We ran DFT (r2SCAN) on Zr3Co4Si4 [I4/mmm, tetragonal] and found that its cell volume per atom is 14.2 Å^3/atom. We ran r2SCAN+rVV10 on CrIr2O7 [C2221, orthorhombic] and found that its cell volume per atom is 10.2 Å^3/atom. We ran DFT (r2SCAN) on La6NbNi [P63/mmc, hexagonal] and found that its cell volume per atom is 30.5 Å^3/atom. When InMoN2 [C2/m] (no spin) is calculated with DFT (r2SCAN), the cell volume per atom is 12.6 Å^3/atom. When Cu2CoSe3 [P63/mmc, hexagonal] is calculated with r2SCAN+rVV10, the cell volume per atom is 17.8 Å^3/atom. We ran r2SCAN+rVV10 on Co2IrBi [P21/m] and found that its cell volume per atom is 16.7 Å^3/atom. We ran DFT (r2SCAN) on NaAgFe2S4 [P21, monoclinic] and found that its cell volume per atom is 23.2 Å^3/atom. When Hf2V5Ni3 [Pmma, orthorhombic] is calculated with DFT (r2SCAN), the cell volume per atom is 14.1 Å^3/atom.